First-principles data

reaction Si2H6* → 2 SiH3* on Si-terminated PtSi(011) (axes b < a < c) precovered with 15.8 Si per nm², in-plane cell area 1.58 nm² by rev-vdW-DF2 (remark: the search may have missed a lower arrangement of the layer) → Si–Si distance at the transition state (breaking bond) 2.61 angstrom, TS imaginary mode frequency with a frozen slab (absolute value) 213 cm-1, Bader charge on the adsorbate in the transition state (net) 0.00 e, zero-point vibrational energy correction to the forward reaction barrier -0.05 eV